First-principles data

Compound; Symmetry; System; Method; Remark; net magnetization [μB per atom]; observed
Fe8N; No. 139; -; HSE12; -; 2.52; saturation moment per atom = 2.49 μB (α″, at unit-cell volume 205.8 A3)
Ru3Co2; P-3m1; (10-10) surface, 6.8 Å film; DFT-HSE06; -; 1.17; -
MgLa2VO6; No. 148; -; DFT-HSE06; -; 0.10; -
Co10CuNi; No. 8; -; DFT-PBEsol; doubtful: it relaxed to a cell whose proportions differ from the given one's by over 8%; 1.34; -
(001) Fe3Ni2 surface; No. 53; 11.3 Å thick film; r2SCAN+rVV10; -; 2.00; -
Ag2Cr2TiSe6; P-31m; (10-10) surface, 5.4 Å film; DFT-r2SCAN; -; 0.36; -
barium vanadium sulfide; -; (110)-oriented film, thickness ≈ 11 Å, Se substituted for the outermost S; DFT-r2SCAN; -; 0.07; -
(10-10) U2Co3Si surface; No. 194; 13.1 Å thick film; DFT (LDA); -; 0.12; -
Ir2CoAl; -; (11-20)-oriented film, thickness ≈ 8 Å, Zn substituted for the outermost Al; DFT-r2SCAN; -; 0.49; -
(0001) TiCo3 surface; No. 194; 6.2 Å thick film; PBEsol+SOC; -; 0.74; -
Ti2Al; -; (010)-oriented film, thickness ≈ 9 Å, In substituted for the outermost Al; DFT (LDA); -; 0.00; -
CoPtCu4; P-3m1; (10-10) surface, 9.0 Å film; DFT-PBEsol; -; 0.27; -
WFe5Al4; P4/mmm; (110) surface, 8.1 Å film; DFT-HSE06; -; 1.23; -
(001) americium(II) iodide surface; No. 14; 11.4 Å thick film; DFT-r2SCAN; -; 2.33; -
FeRu2Sn3; No. 74; -; DFT-PBEsol; -; 0.51; -
(10-11) Rh4Co surface; No. 166; 4.6 Å thick film; DFT-r2SCAN; -; 1.16; -
MnCo4; I4/m; (101) surface, 8.7 Å film; optPBE-vdW; -; 1.97; -
(100) Fe2PdNi surface; No. 139; 3.6 Å thick film; DFT-HSE06; -; 1.92; -
Ba2Co3O5; No. 71; -; OFR2; -; 0.67; -
CoNiZn2; Fm-3m; (110) surface, 4.0 Å film; DFT-PBEsol; -; 0.25; -
PrMn2Ge2; I4/mmm; -; DFT-PBEsol; doubtful; 1.08; saturation moment per atom = 0.78 μB (ThCr2Si2 type, powder, 4.2 K, at 20 kOe, Faraday method)
WCo3; No. 59; -; DFT-PBEsol; -; 0.28; -
(001) Sr2FeO3 surface; No. 71; 12.4 Å thick film; MVS; -; 0.66; -
Ti2VO6; Pnnm; -; DFT-PBEsol; -; 0.11; -